Simulation summary

compound; space group; functional; result
ScCoRuSi; F-43m; DFT (r2SCAN); "Sc 3d orbital occupancy per atom 2.0; centroid of the occupied Sc 3d PDOS (E_F = 0) -2.99 eV; Co 3d orbital occupancy per atom 8.0; centroid of the occupied Co 3d PDOS (E_F = 0) -2.11 eV; Ru 4d orbital occupancy per atom 7.6; centroid of the occupied Ru 4d PDOS (E_F = 0) -2.94 eV"
orthorhombic Zn4Mg4Ca3; Immm; DFT (r2SCAN); "Zn 3d orbital occupancy per atom 10; centroid of the occupied Zn 3d PDOS (E_F = 0) -7.37 eV"
trigonal Zn12Au7La2; P-3; DFT (r2SCAN); "La 5d orbital occupancy per atom 2.6; centroid of the occupied La 5d PDOS (E_F = 0) -2.49 eV; La 4f orbital occupancy per atom 0.2; centroid of the occupied La 4f PDOS (E_F = 0) -1.96 eV; Au 5d orbital occupancy per atom 9.7; centroid of the occupied Au 5d PDOS (E_F = 0) -5.10 eV"
hexagonal Ru3Sc3AsP2; P-62m; DFT (r2SCAN); "Sc 3d orbital occupancy per atom 1.9; centroid of the occupied Sc 3d PDOS (E_F = 0) -2.81 eV; Ru 4d orbital occupancy per atom 7.4; centroid of the occupied Ru 4d PDOS (E_F = 0) -2.62 eV; As 4s orbital occupancy per atom 1.5; centroid of the occupied As 4s PDOS (E_F = 0) -12.89 eV"
tetragonal GaPt7Sr2P3; I-4m2; DFT (r2SCAN); "P 3p orbital occupancy per atom 3.8; centroid of the occupied P 3p PDOS (E_F = 0) -4.66 eV"
cubic Rh3NdB; Pm-3m; DFT (r2SCAN); "Nd 5d orbital occupancy per atom 2.1; centroid of the occupied Nd 5d PDOS (E_F = 0) -2.65 eV; Rh 4d orbital occupancy per atom 8.3; centroid of the occupied Rh 4d PDOS (E_F = 0) -2.42 eV; B 2p orbital occupancy per atom 2.4; centroid of the occupied B 2p PDOS (E_F = 0) -4.16 eV"
rhombohedral Ru3CoCe2; R-3m; DFT (r2SCAN); "Ru 4d orbital occupancy per atom 7.3; centroid of the occupied Ru 4d PDOS (E_F = 0) -2.32 eV"
monoclinic ZnCa2Ge; P21/m; DFT (r2SCAN); "Zn 3d orbital occupancy per atom 10; centroid of the occupied Zn 3d PDOS (E_F = 0) -7.35 eV; Ge 4s orbital occupancy per atom 1.7; centroid of the occupied Ge 4s PDOS (E_F = 0) -8.08 eV; Ge 4p orbital occupancy per atom 4.4; centroid of the occupied Ge 4p PDOS (E_F = 0) -1.75 eV"